{"formula": "tetragonal intermetallic Mg₂TiAu₃", "sg": "P4/mmm", "xc": "MACE-MPA-0 (machine-learned potential)", "B_0 [GPa]": 87}
{"formula": "Ba2Pt4Ga3Sn", "sg": "P-4m2", "case": "neutral He interstitial, 30-atom cell", "xc": "r2SCAN+SOC", "density of states N(E) averaged over approximately E_F ± 0.4 eV [states/eV per atom]": 0.451}
{"formula": "orthorhombic scandium selenide (ScSe₅)", "sg": "Cmcm", "case": "point defect Bi_Se (3-fold site), on 1 of 30 sublattice sites", "xc": "LDA", "remark": "doubtful", "density of states N(E) averaged over approximately E_F ± 0.4 eV [states/eV per atom]": 0.222}
{"formula": "tetragonal intermetallic RuCoAl₂", "sg": "P4/mmm", "xc": "PBEsol", "density of states N(E) averaged over approximately E_F ± 0.4 eV [states/eV per atom]": 0.709}